First-principles data

DFT (r2SCAN) run on monoclinic SrTa2O6 (#12) (remark: doubtful) finished: hole mass (harmonic mean over directions) = 1.274 m_e